Computed values

polar Pca2₁ HfO2 with cation-site fractions of 12.5% Al and 6.25% Mo, stress-free, one quasi-random Hf26Al4Mo2O64 cell, single domain, axis 1 the long one and 3 along the polarization as counted from fluorite by LDA (remark: not checked against measurements; uncertain, as one strain is very soft) => piezoelectric constant d33 -3.4 pm/V, piezoelectric constant d31 -8.1 pm/V, piezoelectric constant d32 -2.7 pm/V, piezoelectric constant d15 -8.0 pm/V, piezoelectric constant d24 8.3 pm/V
polar Pca2₁ Hf0.5Zr0.5O2 with cation-site fractions of 3.12% Ba and 6.25% Ta, stress-free, one quasi-random Zr15Hf14Ta2BaO64 cell, single domain, axis 1 the long one and 3 along the polarization as counted from fluorite by PBEsol (remark: not checked against measurements) => piezoelectric constant d33 -2.5 pm/V, piezoelectric constant d31 -3.5 pm/V, piezoelectric constant d32 -2.3 pm/V, piezoelectric constant d15 -2.5 pm/V, piezoelectric constant d24 10.3 pm/V, piezoelectric constant d33,f of a clamped film (along c) -4.36 pm/V